Relaxed structures from a DFT study of Al on Ge's site next to S on Ge's site in Ge (Fd-3m)

They can include metastable forms and reference structures, such as a clean host or a free molecule. Learned potentials proposed many of the starting structures, and made any amorphous part.

A periodic cell (AlGe254S, charge +1), relaxed in HSE06:
256
Lattice="-11.372 11.372 11.372 11.372 -11.372 11.372 11.372 11.372 -11.372" pbc="T T T"
Ge 8.534 8.534 -8.527
Ge 7.11 7.111 -7.108
Ge 12.793 7.108 -7.108
Ge 9.959 9.959 -7.11
Ge 7.108 12.793 -7.108
Ge 14.211 5.686 -5.686
Ge 11.366 8.525 -5.687
Ge 8.525 11.367 -5.687
Ge 5.686 14.211 -5.686
Ge 12.789 4.264 -4.262
Ge 9.946 7.104 -4.265
Ge 15.634 7.104 -4.265
Ge 7.103 9.947 -4.265
Ge 4.264 12.79 -4.262
Ge 7.104 15.635 -4.265
Ge 12.786 9.929 -4.249
Ge 9.928 12.786 -4.249
Ge 2.841 2.841 -2.842
Ge 14.214 2.845 -2.843
Ge 5.681 5.681 -2.847
Ge 11.365 5.686 -2.837
Ge 17.056 5.685 -2.845
Ge 8.527 8.528 -2.844
Ge 14.212 8.517 -2.837
Ge 5.686 11.365 -2.837
Ge 11.365 11.365 -2.843
Ge 2.845 14.215 -2.843
Ge 8.517 14.212 -2.837
Ge 5.684 17.057 -2.845
Ge 1.428 1.428 -1.405
Ge 18.486 1.424 -1.416
Ge 4.263 4.263 -1.423
Ge 9.942 4.258 -1.416
Ge 15.638 4.263 -1.421
Ge 7.102 7.102 -1.428
Ge 12.792 7.099 -1.415
Ge 4.257 9.942 -1.416
Ge 9.946 9.946 -1.418
Ge 7.099 12.792 -1.415
Ge 4.263 15.638 -1.421
Ge 1.423 18.486 -1.416
Ge 2.862 0.022 0.022
Ge 19.911 0.007 0.007
Ge 5.682 2.808 -0.029
Ge 11.375 2.842 -0.002
Ge 17.059 2.843 0
Ge 0.022 2.862 0.022
Ge 2.807 5.683 -0.029
Ge 8.518 5.694 0.008
Ge 14.216 5.683 0.002
Ge 5.693 8.518 0.008
Ge 11.371 8.528 -0.001
Ge 2.842 11.375 -0.002
Ge 8.528 11.372 -0.001
Ge 5.682 14.217 0.002
Ge 2.843 17.059 0
Ge 0.007 19.911 0.007
Ge 1.428 -1.405 1.428
Ge 18.486 -1.416 1.424
Ge -1.405 1.428 1.428
Ge 4.287 1.448 1.448
Ge 9.959 1.41 1.41
Ge 15.639 1.418 1.418
Ge 7.104 4.209 1.404
Ge 1.448 4.287 1.448
Ge 12.797 4.261 1.421
Ge 4.209 7.105 1.404
Ge 9.953 7.103 1.423
Ge 12.791 9.947 1.424
Ge 1.41 9.959 1.41
Ge 7.103 9.954 1.423
Ge 4.26 12.797 1.421
Ge 9.947 12.792 1.424
Ge 1.417 15.639 1.418
Ge -1.417 18.486 1.424
Ge 2.841 -2.842 2.841
Ge 14.215 -2.843 2.845
Ge 5.683 -0.029 2.808
Ge 11.375 -0.002 2.842
Ge 17.059 0 2.843
Ge -2.843 2.841 2.841
Ge 8.551 2.839 2.839
Ge 14.218 2.84 2.84
Ge -0.029 5.683 2.808
Ge 5.73 5.73 2.799
Ge 11.38 5.687 2.842
Ge 8.527 8.527 2.832
Ge 2.839 8.552 2.839
Ge -0.002 11.375 2.842
Ge 5.687 11.38 2.842
Ge 11.368 11.368 2.842
Ge -2.843 14.215 2.845
Ge 2.84 14.218 2.84
Ge -0.001 17.059 2.843
Ge 0.022 0.022 2.862
Al 2.884 2.884 2.884
Ge 7.104 1.404 4.209
Ge 1.404 7.105 4.209
Ge 12.789 -4.262 4.264
Ge 4.263 -1.423 4.263
Ge 9.942 -1.416 4.258
Ge 15.638 -1.421 4.263
Ge 1.448 1.448 4.287
Ge 12.797 1.421 4.261
Ge -1.423 4.263 4.263
S 4.305 4.305 4.305
Ge 9.964 4.263 4.263
Ge 15.638 4.263 4.263
Ge 7.118 7.118 4.302
Ge 12.798 7.109 4.267
Ge -1.417 9.942 4.258
Ge 9.946 9.947 4.271
Ge 4.262 9.965 4.263
Ge -4.262 12.79 4.264
Ge 1.421 12.797 4.26
Ge 7.109 12.798 4.267
Ge -1.422 15.638 4.263
Ge 4.263 15.638 4.263
Ge 14.211 -5.686 5.686
Ge 5.681 -2.847 5.681
Ge 11.365 -2.837 5.686
Ge 17.056 -2.845 5.685
Ge 2.807 -0.029 5.683
Ge 8.518 0.008 5.694
Ge 14.216 0.002 5.683
Ge -0.03 2.808 5.683
Ge 5.73 2.799 5.73
Ge 11.38 2.842 5.687
Ge -2.847 5.681 5.681
Ge 2.799 5.73 5.73
Ge 8.555 5.688 5.688
Ge 14.218 5.687 5.687
Ge 0.008 8.518 5.694
Ge 11.378 8.533 5.688
Ge 5.688 8.555 5.688
Ge -2.838 11.365 5.686
Ge 2.842 11.38 5.687
Ge 8.533 11.378 5.688
Ge -5.686 14.211 5.686
Ge 0.001 14.217 5.683
Ge 5.686 14.218 5.686
Ge -2.845 17.057 5.685
Ge 7.11 -7.108 7.11
Ge 12.793 -7.108 7.108
Ge 9.947 -4.265 7.104
Ge 15.634 -4.265 7.104
Ge 7.102 -1.428 7.102
Ge 12.792 -1.415 7.099
Ge 4.209 1.404 7.105
Ge 9.953 1.423 7.103
Ge 1.404 4.209 7.105
Ge 7.118 4.301 7.118
Ge 12.798 4.267 7.109
Ge -7.109 7.111 7.11
Ge -1.428 7.102 7.102
Ge 4.301 7.118 7.118
Ge 9.962 7.117 7.117
Ge -4.265 9.947 7.104
Ge 1.423 9.954 7.103
Ge 7.117 9.962 7.117
Ge -7.108 12.793 7.108
Ge -1.415 12.792 7.099
Ge 4.267 12.798 7.109
Ge -4.265 15.635 7.104
Ge 8.534 -8.527 8.534
Ge 11.366 -5.687 8.525
Ge 8.528 -2.844 8.528
Ge 14.212 -2.837 8.517
Ge 5.694 0.008 8.518
Ge 11.371 -0.001 8.528
Ge 8.527 2.832 8.527
Ge 0.008 5.694 8.518
Ge 11.378 5.688 8.533
Ge -8.527 8.534 8.534
Ge -2.844 8.528 8.528
Ge 2.832 8.527 8.527
Ge 8.535 8.535 8.535
Ge -5.687 11.367 8.525
Ge -0.001 11.372 8.528
Ge 5.688 11.379 8.533
Ge -2.837 14.212 8.517
Ge 2.839 2.839 8.552
Ge 5.688 5.688 8.556
Ge 7.103 -4.265 9.947
Ge 12.786 -4.249 9.929
Ge 4.257 -1.416 9.942
Ge 9.946 -1.418 9.946
Ge 12.791 1.424 9.947
Ge -1.417 4.258 9.942
Ge 9.947 4.271 9.947
Ge -4.265 7.104 9.947
Ge -1.419 9.946 9.946
Ge 4.271 9.947 9.947
Ge -4.25 12.786 9.929
Ge 1.424 12.792 9.947
Ge 9.959 -7.109 9.959
Ge 1.41 1.41 9.959
Ge 7.103 1.423 9.954
Ge 4.262 4.263 9.965
Ge 1.423 7.103 9.954
Ge 7.117 7.117 9.962
Ge -7.11 9.959 9.959
Ge 9.957 9.957 9.957
Ge 8.525 -5.687 11.367
Ge 5.686 -2.837 11.365
Ge 11.365 -2.843 11.365
Ge 2.842 -0.002 11.375
Ge 8.528 -0.001 11.372
Ge -0.002 2.842 11.375
Ge 5.687 2.842 11.38
Ge 11.368 2.842 11.368
Ge -2.838 5.686 11.365
Ge 2.842 5.687 11.38
Ge 8.533 5.688 11.379
Ge -5.687 8.525 11.367
Ge -0.001 8.528 11.372
Ge 5.688 8.533 11.378
Ge -2.843 11.365 11.365
Ge 2.842 11.368 11.368
Ge 7.108 -7.108 12.793
Ge 4.264 -4.262 12.79
Ge 9.929 -4.249 12.786
Ge 7.099 -1.415 12.792
Ge 4.26 1.421 12.797
Ge 9.947 1.424 12.792
Ge -4.262 4.264 12.79
Ge 1.421 4.261 12.797
Ge 7.109 4.267 12.798
Ge -7.108 7.108 12.793
Ge -1.415 7.099 12.792
Ge 4.267 7.109 12.798
Ge -4.25 9.929 12.786
Ge 1.424 9.947 12.792
Ge 5.686 -5.686 14.211
Ge 2.845 -2.843 14.215
Ge 8.517 -2.837 14.212
Ge 5.682 0.002 14.217
Ge -2.843 2.845 14.215
Ge 2.84 2.84 14.218
Ge -5.686 5.686 14.211
Ge 0.001 5.683 14.217
Ge 5.686 5.687 14.218
Ge -2.837 8.517 14.212
Ge 7.104 -4.265 15.635
Ge 4.263 -1.421 15.638
Ge 1.417 1.418 15.639
Ge -1.422 4.263 15.638
Ge 4.263 4.263 15.638
Ge -4.265 7.104 15.635
Ge 5.684 -2.845 17.057
Ge 2.843 0 17.059
Ge -0.001 2.843 17.059
Ge -2.845 5.685 17.057
Ge 1.423 -1.416 18.486
Ge -1.417 1.424 18.486
Ge 0.007 0.007 19.911

A periodic cell (AlGe254S, charge -1), relaxed in HSE06:
256
Lattice="-11.372 11.372 11.372 11.372 -11.372 11.372 11.372 11.372 -11.372" pbc="T T T"
Ge 9.97 9.937 -7.111
Ge 7.129 12.808 -7.13
Ge 5.698 8.506 -5.699
Ge 11.387 8.519 -5.688
Ge 8.543 11.368 -5.725
Al 5.661 14.126 -5.661
S 4.815 12.105 -4.815
Ge 4.272 7.095 -4.272
Ge 9.984 7.074 -4.272
Ge 7.192 9.877 -4.298
Ge 9.941 12.788 -4.27
Ge 4.26 18.46 -4.261
Ge 7.035 15.597 -4.223
Ge 3.024 14.103 -3.024
Ge 14.222 2.839 -2.841
Ge 5.688 5.68 -2.841
Ge 11.391 5.666 -2.84
Ge 2.844 8.506 -2.844
Ge 8.579 8.481 -2.844
Ge 5.78 11.249 -2.841
Ge 5.667 17.055 -2.796
Ge 2.843 19.892 -2.844
Ge 1.476 12.92 -1.476
Ge 4.163 15.639 -1.451
Ge 7.114 1.418 -1.414
Ge 12.795 1.421 -1.421
Ge 18.476 1.424 -1.419
Ge 4.264 4.261 -1.419
Ge 9.947 4.261 -1.424
Ge 15.639 4.265 -1.417
Ge 1.415 7.101 -1.415
Ge 7.112 7.105 -1.425
Ge 12.795 7.107 -1.42
Ge 9.951 9.949 -1.425
Ge 4.216 9.964 -1.421
Ge 7.074 12.853 -1.445
Ge 1.412 18.486 -1.413
Ge 8.542 0 0.013
Ge 14.218 0.003 0.003
Ge 0.015 2.842 -0.015
Ge 5.69 2.841 0.004
Ge 11.369 2.843 -0.002
Ge 17.059 2.845 0.009
Ge 2.841 5.682 0.003
Ge 8.528 5.684 0.003
Ge 14.216 5.687 0.005
Ge -0.003 8.532 0.003
Ge 5.686 8.545 -0.018
Ge 11.371 8.532 0.003
Ge 2.802 11.427 -0.024
Ge 8.493 11.375 -0.033
Ge 0.001 14.216 -0.002
Ge 5.631 14.264 -0.024
Ge 2.841 17.079 0.016
Ge -0.001 19.909 0.001
Ge 1.426 -1.419 1.423
Ge 7.109 -1.414 1.43
Ge 12.797 -1.423 1.421
Ge -1.399 1.42 1.398
Ge 4.265 1.421 1.424
Ge 9.971 1.421 1.44
Ge 15.641 1.416 1.431
Ge 1.416 4.264 1.427
Ge 7.113 4.261 1.427
Ge 12.783 4.266 1.414
Ge 18.476 4.259 1.443
Ge -1.424 7.106 1.424
Ge 4.264 7.116 1.41
Ge 9.951 7.107 1.423
Ge 15.643 7.087 1.444
Ge 1.423 9.965 1.408
Ge 7.1 9.957 1.418
Ge -1.421 12.799 1.421
Ge 4.262 12.8 1.408
Ge 9.931 12.793 1.401
Ge 1.415 15.647 1.42
Ge 7.095 15.638 1.408
Ge -1.42 18.478 1.419
Ge 8.534 -2.84 2.846
Ge 0.007 0 2.838
Ge 17.096 -0.003 2.829
Ge -2.817 2.818 2.817
Ge 2.842 2.843 2.844
Ge 14.22 2.869 2.832
Ge 5.687 5.692 2.837
Ge 11.374 5.691 2.848
Ge 2.839 8.538 2.833
Ge 8.525 8.532 2.837
Ge 14.213 8.523 2.848
Ge -0.006 11.369 2.84
Ge 5.677 11.38 2.837
Ge 11.358 11.372 2.83
Ge -2.845 14.208 2.844
Ge 2.839 14.218 2.835
Ge 8.517 14.218 2.831
Ge 0 17.058 2.847
Ge -2.838 19.898 2.838
Ge 2.848 -2.833 2.852
Ge 5.689 0.006 2.851
Ge 11.405 0.003 2.878
Ge 8.541 2.846 2.854
Ge 17.027 5.643 2.893
Ge -0.011 5.682 2.853
Ge -2.853 8.513 2.853
Ge 15.67 -1.495 4.18
Ge 7.109 -4.262 4.265
Ge 4.265 -1.413 4.273
Ge 9.954 -1.415 4.272
Ge 1.418 1.424 4.268
Ge 7.112 1.425 4.269
Ge 12.816 1.481 4.297
Ge 15.594 4.225 4.336
Ge -1.444 4.259 4.268
Ge 4.264 4.269 4.261
Ge 9.964 4.266 4.276
Ge -4.277 7.086 4.277
Ge 1.419 7.111 4.258
Ge 7.107 7.11 4.263
Ge 12.786 7.117 4.276
Ge -1.426 9.943 4.263
Ge 4.262 9.952 4.26
Ge 9.941 9.958 4.262
Ge -4.266 12.791 4.265
Ge 1.422 12.791 4.258
Ge 7.102 12.797 4.259
Ge -1.419 15.629 4.263
Ge 4.266 15.636 4.259
Ge -4.254 18.461 4.254
Ge 1.431 18.476 4.264
Ge 14.213 -0.123 5.592
Ge 8.535 -5.68 5.684
Ge 5.689 -2.84 5.688
Ge 11.39 -2.827 5.685
Ge 2.841 0.005 5.69
Ge 8.535 0.008 5.695
Ge -0.009 2.845 5.685
Ge 5.688 2.847 5.686
Ge 11.395 2.892 5.74
Ge -2.893 5.642 5.717
Ge 2.839 5.689 5.682
Ge 8.532 5.692 5.686
Ge 14.168 5.683 5.705
Ge -5.694 8.518 5.694
Ge -0.013 8.517 5.687
Ge 5.683 8.532 5.683
Ge 11.359 8.538 5.683
Ge -2.845 11.366 5.686
Ge 2.839 11.37 5.684
Ge 8.521 11.378 5.683
Ge -5.686 14.21 5.686
Ge 0.003 14.209 5.684
Ge 5.686 14.219 5.684
Ge -2.836 17.045 5.685
Ge 2.85 17.054 5.685
Ge 7.11 -7.103 7.108
Ge 4.267 -4.265 7.108
Ge 9.961 -4.256 7.108
Ge 1.422 -1.422 7.11
Ge 7.112 -1.42 7.109
Ge 4.267 1.421 7.108
Ge 9.964 1.428 7.109
Ge 1.417 4.265 7.104
Ge 7.113 4.264 7.106
Ge -1.444 7.087 7.1
Ge 4.263 7.107 7.104
Ge 9.939 7.123 7.111
Ge -4.267 9.944 7.106
Ge 1.415 9.944 7.104
Ge 12.793 9.946 7.107
Ge 7.098 9.959 7.107
Ge -7.105 12.788 7.105
Ge -1.421 12.789 7.106
Ge 4.264 12.793 7.105
Ge 9.948 12.793 7.107
Ge -4.264 15.63 7.107
Ge 1.434 15.624 7.105
Ge 12.793 -1.408 7.156
Ge 12.823 4.267 7.209
Ge 8.527 -8.529 8.53
Ge 5.69 -5.683 8.532
Ge 11.368 -5.69 8.531
Ge 2.845 -2.843 8.53
Ge 8.538 -2.834 8.532
Ge -0.004 0.003 8.525
Ge 5.688 -0.002 8.533
Ge 2.84 2.839 8.521
Ge 8.537 2.846 8.533
Ge -2.832 2.87 8.523
Ge -0.005 5.687 8.528
Ge 5.687 5.682 8.522
Ge 11.356 5.707 8.531
Ge -2.848 8.523 8.531
Ge 2.841 8.529 8.527
Ge 8.519 8.539 8.523
Ge -5.682 11.367 8.533
Ge 0.001 11.37 8.53
Ge 5.681 11.377 8.53
Ge -8.523 14.212 8.523
Ge -2.843 14.21 8.528
Ge 11.395 0.055 8.57
Ge 9.964 -1.407 9.948
Ge 1.42 1.421 9.949
Ge 7.113 1.419 9.95
Ge 4.267 4.252 9.938
Ge 1.419 7.107 9.948
Ge 7.108 7.104 9.941
Ge -1.424 9.948 9.947
Ge 4.261 9.95 9.949
Ge 9.949 9.953 9.946
Ge -9.941 12.792 9.941
Ge 9.945 -7.108 9.956
Ge 7.114 -4.261 9.953
Ge 4.267 -1.428 9.957
Ge -1.415 4.266 9.961
Ge 9.952 4.275 9.957
Ge -4.276 7.117 9.958
Ge -7.108 9.946 9.95
Ge 8.519 -5.69 11.383
Ge 5.684 -2.855 11.384
Ge 2.842 -0.002 11.371
Ge 8.531 -0.003 11.378
Ge 0.002 2.843 11.375
Ge 5.687 2.837 11.369
Ge -2.848 5.691 11.37
Ge 2.839 5.666 11.352
Ge 8.524 5.686 11.371
Ge -5.683 8.538 11.384
Ge -0.003 8.532 11.372
Ge 5.687 8.519 11.356
Ge -8.525 11.371 11.37
Ge 8.533 11.372 11.365
Ge 1.424 -1.424 12.796
Ge 7.109 -1.429 12.798
Ge 4.266 1.417 12.792
Ge 1.424 4.261 12.797
Ge 7.109 4.257 12.791
Ge -7.112 7.123 12.805
Ge -1.423 7.107 12.793
Ge 4.272 7.074 12.76
Ge 7.111 9.937 12.774
Ge 5.685 -0.006 14.217
Ge 2.844 2.838 14.215
Ge -5.686 5.692 14.211
Ge -0.003 5.684 14.216
Ge 5.686 5.673 14.208
Ge 2.843 8.481 14.165
Ge 4.265 -1.428 15.639
Ge 1.414 1.418 15.63
Ge -1.427 4.261 15.631
Ge 4.264 4.258 15.636
Ge 1.425 7.105 15.631
Ge 2.839 -0.005 17.054
Ge -0.004 2.841 17.054
Ge 2.84 5.68 17.055
Ge 1.418 4.261 18.479
Ge 0.002 -0.001 19.896

A periodic cell (AlGe254S, charge +1), relaxed in r2SCAN:
256
Lattice="-11.352 11.352 11.352 11.352 -11.352 11.352 11.352 11.352 -11.352" pbc="T T T"
Ge 8.518 8.519 -8.511
Ge 7.097 7.098 -7.095
Ge 12.77 7.096 -7.095
Ge 9.941 9.942 -7.096
Ge 7.094 12.771 -7.095
Ge 8.511 5.675 -5.677
Ge 14.185 5.676 -5.675
Ge 11.346 8.51 -5.676
Ge 8.509 11.347 -5.676
Ge 5.675 14.186 -5.675
Ge 12.766 4.257 -4.254
Ge 9.928 7.091 -4.257
Ge 15.606 7.092 -4.257
Ge 7.09 9.93 -4.257
Ge 4.255 12.768 -4.254
Ge 7.09 15.607 -4.257
Ge 12.763 9.912 -4.241
Ge 9.91 12.764 -4.241
Ge 2.835 2.836 -2.836
Ge 14.189 2.84 -2.837
Ge 5.67 5.671 -2.841
Ge 11.344 5.676 -2.832
Ge 17.026 5.675 -2.839
Ge 8.512 8.513 -2.839
Ge 14.186 8.502 -2.831
Ge 5.675 11.345 -2.832
Ge 11.344 11.346 -2.837
Ge 2.839 14.19 -2.837
Ge 8.501 14.187 -2.831
Ge 5.674 17.027 -2.839
Ge 1.425 1.426 -1.402
Ge 18.453 1.421 -1.413
Ge 9.925 4.25 -1.414
Ge 4.255 4.256 -1.419
Ge 15.609 4.256 -1.418
Ge 7.089 7.09 -1.425
Ge 12.769 7.087 -1.412
Ge 4.249 9.926 -1.414
Ge 9.928 9.929 -1.415
Ge 7.086 12.77 -1.412
Ge 4.255 15.611 -1.418
Ge 1.42 18.454 -1.413
Ge 2.857 0.022 0.023
Ge 19.875 0.008 0.008
Ge 5.672 2.803 -0.028
Ge 11.354 2.837 -0.001
Ge 17.028 2.838 0
Ge 0.021 2.858 0.023
Ge 2.802 5.673 -0.028
Ge 8.504 5.685 0.007
Ge 14.191 5.673 0.002
Ge 5.683 8.505 0.007
Ge 11.351 8.513 0
Ge 2.836 11.355 -0.001
Ge 8.512 11.352 0
Ge 5.671 14.192 0.002
Ge 2.837 17.03 0
Ge 0.006 19.876 0.008
Ge 1.425 -1.402 1.426
Ge 18.453 -1.414 1.422
Ge -1.403 1.426 1.426
Ge 4.277 1.447 1.447
Ge 9.94 1.408 1.408
Ge 15.611 1.415 1.416
Ge 7.092 4.204 1.401
Ge 1.446 4.278 1.448
Ge 12.774 4.253 1.419
Ge 4.203 7.093 1.401
Ge 9.936 7.091 1.421
Ge 1.407 9.941 1.408
Ge 7.09 9.937 1.421
Ge 12.768 9.93 1.422
Ge 4.252 12.775 1.419
Ge 9.929 12.769 1.422
Ge 1.414 15.612 1.416
Ge -1.415 18.454 1.422
Ge 2.835 -2.837 2.837
Ge 14.189 -2.838 2.84
Ge 5.672 -0.028 2.803
Ge 11.354 -0.002 2.838
Ge 17.028 0 2.838
Ge -2.838 2.836 2.837
Ge 8.535 2.834 2.835
Ge 14.192 2.836 2.836
Ge -0.029 5.673 2.803
Ge 5.723 5.724 2.789
Ge 11.359 5.677 2.838
Ge 2.833 8.536 2.835
Ge 8.512 8.513 2.827
Ge 11.347 11.348 2.838
Ge -0.003 11.355 2.838
Ge 5.676 11.361 2.838
Ge -2.839 14.19 2.84
Ge 2.834 14.193 2.836
Ge -0.001 17.03 2.838
Ge 0.021 0.022 2.859
Al 2.878 2.879 2.88
Ge 7.092 1.401 4.204
Ge 1.4 7.093 4.204
Ge 12.766 -4.254 4.257
Ge 4.255 -1.42 4.256
Ge 9.925 -1.415 4.25
Ge 15.609 -1.419 4.257
Ge 1.446 1.447 4.278
Ge 12.774 1.419 4.254
Ge -1.421 4.256 4.256
S 4.291 4.292 4.292
Ge 9.946 4.255 4.256
Ge 15.609 4.256 4.256
Ge 7.104 7.105 4.293
Ge 12.774 7.097 4.26
Ge -1.416 9.926 4.25
Ge 4.254 9.947 4.256
Ge 9.929 9.93 4.264
Ge -4.255 12.768 4.257
Ge 1.418 12.775 4.254
Ge 7.095 12.775 4.26
Ge -1.42 15.611 4.257
Ge 4.255 15.61 4.256
Ge 8.511 -5.677 5.675
Ge 14.185 -5.676 5.677
Ge 5.67 -2.842 5.671
Ge 11.344 -2.833 5.677
Ge 17.026 -2.84 5.675
Ge 2.802 -0.028 5.674
Ge 8.504 0.006 5.685
Ge 14.191 0.002 5.673
Ge -0.029 2.803 5.674
Ge 5.723 2.788 5.725
Ge 11.359 2.837 5.678
Ge -2.843 5.671 5.671
Ge 2.787 5.724 5.725
Ge 8.538 5.678 5.679
Ge 14.192 5.677 5.677
Ge 0.005 8.505 5.685
Ge 5.677 8.54 5.679
Ge 11.357 8.518 5.679
Ge -2.834 11.345 5.677
Ge 2.836 11.361 5.678
Ge 8.517 11.358 5.679
Ge -5.677 14.186 5.677
Ge 0.001 14.192 5.673
Ge 5.676 14.194 5.677
Ge 7.097 -7.096 7.099
Ge 12.77 -7.095 7.096
Ge 9.928 -4.257 7.092
Ge 15.606 -4.257 7.092
Ge 7.089 -1.426 7.091
Ge 12.769 -1.412 7.087
Ge 4.203 1.401 7.094
Ge 9.936 1.421 7.091
Ge 1.4 4.204 7.094
Ge 7.104 4.292 7.106
Ge 12.774 4.26 7.097
Ge -7.097 7.098 7.099
Ge -1.427 7.09 7.091
Ge 4.291 7.105 7.106
Ge 9.943 7.105 7.105
Ge -4.258 9.93 7.092
Ge 1.419 9.937 7.091
Ge 7.104 9.944 7.105
Ge -7.097 12.771 7.096
Ge -1.414 12.77 7.087
Ge 4.258 12.775 7.097
Ge -4.259 15.607 7.092
Ge 8.518 -8.511 8.52
Ge 11.346 -5.677 8.511
Ge 8.512 -2.839 8.514
Ge 14.186 -2.832 8.503
Ge 5.683 0.006 8.505
Ge 11.351 -0.001 8.514
Ge 2.833 2.834 8.537
Ge 8.512 2.827 8.513
Ge 0.005 5.685 8.505
Ge 5.677 5.678 8.54
Ge 11.357 5.678 8.518
Ge -8.513 8.519 8.52
Ge -2.84 8.513 8.514
Ge 2.825 8.513 8.513
Ge 8.519 8.52 8.521
Ge -5.678 11.347 8.511
Ge -0.002 11.352 8.514
Ge 5.677 11.358 8.518
Ge -2.833 14.187 8.503
Ge 9.941 -7.097 9.942
Ge 7.09 -4.257 9.93
Ge 12.763 -4.242 9.912
Ge 4.249 -1.415 9.926
Ge 9.928 -1.416 9.93
Ge 1.407 1.408 9.942
Ge 7.09 1.421 9.937
Ge 12.768 1.422 9.93
Ge -1.416 4.25 9.926
Ge 4.254 4.255 9.947
Ge 9.929 4.264 9.93
Ge -4.258 7.091 9.93
Ge 1.419 7.091 9.937
Ge 7.104 7.105 9.944
Ge -7.098 9.942 9.942
Ge -1.417 9.929 9.93
Ge 4.263 9.93 9.93
Ge 9.939 9.94 9.94
Ge -4.243 12.764 9.912
Ge 1.421 12.769 9.93
Ge 8.509 -5.677 11.348
Ge 5.675 -2.833 11.346
Ge 11.344 -2.838 11.346
Ge 11.347 2.837 11.349
Ge -2.834 5.676 11.346
Ge -5.678 8.51 11.348
Ge -2.839 11.346 11.346
Ge 2.836 11.348 11.349
Ge 2.836 -0.002 11.355
Ge 8.512 -0.001 11.353
Ge -0.003 2.837 11.355
Ge 5.676 2.837 11.361
Ge 2.836 5.677 11.361
Ge 8.517 5.678 11.359
Ge -0.002 8.513 11.353
Ge 5.677 8.518 11.359
Ge 7.094 -7.095 12.771
Ge 4.255 -4.254 12.768
Ge 9.91 -4.242 12.764
Ge 7.086 -1.412 12.77
Ge 4.252 1.419 12.776
Ge 9.929 1.422 12.77
Ge -4.255 4.257 12.768
Ge 1.418 4.253 12.776
Ge 7.095 4.26 12.776
Ge -7.097 7.096 12.771
Ge -1.414 7.087 12.77
Ge 4.258 7.097 12.776
Ge -4.243 9.912 12.764
Ge 1.421 9.93 12.77
Ge 5.675 -5.676 14.187
Ge 2.839 -2.838 14.19
Ge 8.501 -2.832 14.188
Ge 5.671 0.002 14.192
Ge -2.839 2.84 14.19
Ge 2.834 2.836 14.194
Ge -5.677 5.676 14.187
Ge 0.001 5.673 14.192
Ge 5.676 5.677 14.194
Ge -2.833 8.502 14.188
Ge 7.09 -4.257 15.608
Ge 4.255 -1.419 15.611
Ge 1.414 1.415 15.613
Ge -1.42 4.256 15.611
Ge 4.255 4.256 15.611
Ge -4.259 7.092 15.608
Ge 5.674 -2.84 17.027
Ge 2.837 0 17.03
Ge -0.001 2.838 17.03
Ge 1.42 -1.414 18.455
Ge -1.415 1.421 18.455
Ge 0.006 0.008 19.877
